With rev-vdW-DF2, we obtain for the splitting of surface-bound CH₃CHCH₂ into surface-bound CH₂CHCH₂ and H on the Co/Si-terminated (100) face of CoSi already carrying 15.4 adsorbed silicon atoms per square nanometer (1.17 nm² cell) (remark: this method missed its lab check on clean surfaces' barriers; the surface itself rearranges; the barrier may be too high, as the path starts above the reactants' lowest state; the layer rearranges into a higher form than its reference, and a lower one may exist) a reaction barrier measured from the adsorbed reactant of 1.78 eV.

Calculations on the reaction HfI2* + F* + SiI4(g) → HfI3* + SiFI3(g) at a top Hf atom (originally bonded to 6 F) on glassy HfF₄ (1.39 nm² cell) with HSE06-D3(BJ)//r2SCAN+rVV10 (remark: not checked against measurements; a state may be metastable; one site of one small amorphous model) yield a reaction energy of the ligand's uptake of 0.04 eV.

With PBEsol + dilute-defect thermodynamics, we obtain for Hf vacancy in Hf2Si [I4/mcm] (remark: the same calculation in r2SCAN missed its lab check on diffusion in compounds) an effective formation energy at 300 °C in the stoichiometric crystal of 4.01 eV, an apparent defect formation energy at 300 °C, 0.2 at.% excess Hf of 5.16 eV and an apparent defect formation energy at 300 °C, 0.2 at.% excess Si of 3.15 eV.

Calculations on the elementary step CH₂C(C)CH* + O* → CH₂C(C)C* + OH* on Ru(101̄5) with rev-vdW-DF2 (remark: this method missed its lab check) yield an activation energy E_a (reference: reactants adsorbed separately) of 1.54 eV.

With HSE06-D3(BJ)//r2SCAN+rVV10, we obtain for the reaction ZnEt2 → ZnEt* + Et* (ZnEt2 = diethylzinc) on amorphous Al₂O₃ with 7.2 OH/nm² (1.11 nm² cell) (remark: r2SCAN+rVV10 missed its lab check on barriers; a higher saddle may lie on the way; a lower path may exist; one patch of a glass that a learned potential made; other bonds change too; the slab has a lower form) a transition-state energy relative to the adsorbed state of 1.20 eV and a saddle-point energy relative to the isolated reactants of 0.05 eV.

Calculations on a surface Co atom (bonded to 7 Si, and to Cl of the adsorbate; 0.5 Å below the adsorbate-free surface's top heavy atom) beside reacted InCl3 (split into Cl2In (on Co and Si) and Cl (on Co and Si)) on clean Si-Co-Si trilayer-terminated CoSi₂(111) (coverage 0.91 per nm²) with r2SCAN ΔSCF on r2SCAN+rVV10 geometries (remark: its lab check passed, but had no case like this; other products may be lower) yield an E_B(Co 2p3/2) − E_B(substrate Co 2p3/2) of -0.23 eV, an initial-state part of BE(Co 2p3/2) − BE(substrate Co 2p3/2) of -0.07 eV and a final-state contribution to the Co 2p3/2 core-level shift relative to the substrate peak of -0.16 eV.

Calculations on a (110) superlattice of rock-salt MgO and CaO (2 and 2 cation planes in turn, stress-free, space group Pmmn, pseudocubic axes a ≤ b, single domain at 0 K and fixed strain) with DFT (LDA) (remark: not checked against measurements; r2SCAN+rVV10 misses the rise in permittivity seen in real (Be,Mg)O films) yield a min. principal dielectric constant (static) of 12.1, a middle eigenvalue of the static dielectric tensor of 12.7 and a highest principal value of the static permittivity tensor of 35.0.

With DFT-PBEsol, we obtain for LuAlSi [Cmcm] (r2SCAN structure, axes a < c < b) a Sharvin conductance per unit area through the (111) plane of 0.458 ×10¹⁵ S/m².